Computed values

We ran r2SCAN on HSE06 geometries on N_{O}-Sr_{Hf} in m-hafnium oxide (charge +2, spin 1/2, on the O site with 3 Hf at a mean 2.08 Å, about C1 symmetry, nucleus: Hf with 7 O at 2.05 to 2.25 Å and 1 N at 2.91 Å, 2.91 Å from the atom with the most spin) and found that its net spin on the atom (in its Voronoi cell) is 0.007 electrons.
We ran DD-PBE0 on HSE06 geometries on Ni on Zr's site in monoclinic ZrO2 in P21/c (charge +1, spin 1/2, about C1 symmetry, nucleus: Zr with 7 O at 2.03 to 2.47 Å, 2.47 Å from the atom with the most spin) (remark: a lower, rearranged state exists) and found that its net spin on the atom (in its Voronoi cell) is -0.008 electrons.
When Mg_{Si}-Mg_{Si} in 4H-silicon carbide (4H polytype, charge -1, spin 3/2, on the hexagonal site of Si and the quasi-cubic site of Si, about C1 symmetry, nucleus: Si with 4 C at 1.81 to 1.89 Å, 3.89 Å from the atom with the most spin) is calculated with r2SCAN on HSE06 geometries, the net spin on the atom (in its Voronoi cell) is 0.002 electrons.
When interstitial Rh in diamond cubic Si in Fd-3m (charge +1, spin 1, about Td symmetry, nucleus: Rh with 10 Si at 2.45 to 2.75 Å, part of the defect and with the most spin) is calculated with r2SCAN on HSE06 geometries, the net spin on the atom (in its Voronoi cell) is 0.693 electrons.
We ran PBEsol on HSE06 geometries on Pd_{Sn} in rutile tin dioxide in P42/mnm, tetragonal (charge +1, spin 1/2, about C2v symmetry, nucleus: Sn with 6 O at 2.06 to 2.09 Å, 4.87 Å from the atom with the most spin, mean of 4 alike) and found that its net spin on the atom (in its Voronoi cell) is 0.000 electrons.
We ran hybrid DFT (HSE06) on Ni_{Mg} in rock-salt magnesium oxide (charge -1, spin 1/2, about D2h symmetry, nucleus: Ni with 6 O at 2.15 to 2.26 Å, part of the defect and with the most spin) and found that its net spin on the atom (in its Voronoi cell) is 0.949 electrons, its net s spin on the atom (in its PAW sphere) is 0.007 electrons, its net p spin on the atom (in its PAW sphere) is 0.001 electrons and its net d spin on the atom (in its PAW sphere) is 0.940 electrons.
When F_{O}-N_{O} in bixbyite yttrium oxide (charge +1, spin 1/2, about C1 symmetry, nucleus: Y with 4 O at 2.16 to 2.30 Å, 1 N at 2.31 Å and 1 F at 2.53 Å, 2.31 Å from the atom with the most spin) is calculated with hybrid DFT (HSE06), the net spin on the atom (in its Voronoi cell) is -0.004 electrons, the net s spin on the atom (in its PAW sphere) is -0.002 electrons, the net p spin on the atom (in its PAW sphere) is -0.004 electrons, the net d spin on the atom (in its PAW sphere) is -0.006 electrons and the net f spin on the atom (in its PAW sphere) is 0.003 electrons.
We ran r2SCAN on HSE06 geometries on La_{Al}-H_{i} in corundum (alumina) (charge 0, spin 1/2, about C1 symmetry, nucleus: La with 9 O at 2.14 to 2.89 Å and 1 H at 2.82 Å, part of the defect, 2.82 Å from the atom with the most spin) (remark: this charge is never the stable one) and found that its net spin on the atom (in its Voronoi cell) is -0.003 electrons.
We ran r2SCAN on HSE06 geometries on La_{Hf}-La_{Zr} in HZO (HfZrO4) in Pc, monoclinic (polar orthorhombic phase, Hf and Zr in alternate (001) planes, charge -1, spin 1/2, about C1 symmetry, nucleus: Hf with 7 O at 1.99 to 2.23 Å, 2.21 Å from the atom with the most spin) (remark: this charge is never the stable one; the defect's images may have set the spin's place) and found that its net spin on the atom (in its Voronoi cell) is -0.015 electrons.
When In_{P} in zinc-blende indium phosphide in F-43m, cubic (charge -1, spin 1/2, about Cs symmetry, nucleus: In with 3 P at 2.54 to 2.56 Å and 1 In at 2.79 Å, 2.79 Å from the atom with the most spin) is calculated with hybrid DFT (HSE06), the net spin on the atom (in its Voronoi cell) is 0.238 electrons, the net s spin on the atom (in its PAW sphere) is 0.045 electrons, the net p spin on the atom (in its PAW sphere) is 0.187 electrons and the net d spin on the atom (in its PAW sphere) is 0.015 electrons.
When Fe on Ga's site next to Sc on Ga's site in wurtzite GaN in P63mc (charge 0, spin 5/2, about C1 symmetry, nucleus: Fe with 4 N at 1.94 to 1.97 Å, part of the defect and with the most spin) is calculated with PBEsol on HSE06 geometries, the net spin on the atom (in its Voronoi cell) is 3.799 electrons.
When Y_{Hf}-H_{i} in hafnon (hafnium silicate) (charge -1, spin 1/2, about C1 symmetry, nucleus: Y with 8 O at 2.22 to 2.41 Å and 1 H at 2.71 Å, part of the defect, 2.71 Å from the atom with the most spin) is calculated with r2SCAN on HSE06 geometries (remark: this charge is never the stable one), the net spin on the atom (in its Voronoi cell) is -0.004 electrons.
We ran DD-PBE0 on HSE06 geometries on Ru_{Ti} in rutile (titanium dioxide) (charge +1, spin 3/2, about D2h symmetry, nucleus: Ti with 6 O at 1.93 to 2.02 Å, 3.59 Å from the atom with the most spin, mean of 4 alike) and found that its net spin on the atom (in its Voronoi cell) is 0.008 electrons.
When Zr_{Si}-O_{i} in alpha-quartz silica (charge +1, spin 1/2, about C1 symmetry, nucleus: Si with 4 O at 1.59 to 1.71 Å, 2.52 Å from the atom with the most spin) is calculated with r2SCAN on HSE06 geometries, the net spin on the atom (in its Voronoi cell) is 0.004 electrons.
When Co_{La} in A-type lanthanum oxide (charge 0, spin 2, about Cs symmetry, nucleus: La with 7 O at 2.36 to 2.73 Å, 3.9 Å from the atom with the most spin, mean of 2 alike) is calculated with PBEsol on HSE06 geometries, the net spin on the atom (in its Voronoi cell) is 0.008 electrons.
When N_{P}-O_{P} in 3C-gallium phosphide (charge 0, spin 1/2, about Cs symmetry, nucleus: P with 4 Ga at 2.36 Å, 6.02 Å from the atom with the most spin, mean of 2 alike) is calculated with r2SCAN on HSE06 geometries, the net spin on the atom (in its Voronoi cell) is 0.016 electrons.
When Au_{Si} in zinc-blende SiGe in F-43m, cubic (an ordered alloy, charge 0, spin 1/2, about Cs symmetry, nucleus: Ge with 3 Si at 2.35 to 2.43 Å and 1 Au at 2.47 Å, 3.9 Å from the atom with the most spin) is calculated with hybrid DFT (HSE06) (remark: not the lowest state that a search found; the ground state is unsure; sensitive to the k-mesh), the net spin on the atom (in its Voronoi cell) is -0.076 electrons, the net s spin on the atom (in its PAW sphere) is -0.008 electrons, the net p spin on the atom (in its PAW sphere) is -0.047 electrons and the net d spin on the atom (in its PAW sphere) is 0.004 electrons.
We ran DD-PBE0 on HSE06 geometries on Li_{Ga}-Sn_{Ga} in monoclinic gallium oxide (charge 0, spin 1/2, on the Ga site with 6 O at a mean 2.00 Å and the Ga site with 6 O at a mean 2.00 Å, about C1 symmetry, nucleus: Sn with 6 O at 1.96 to 2.14 Å, part of the defect, 4.79 Å from the atom with the most spin) and found that its net spin on the atom (in its Voronoi cell) is 0.000 electrons.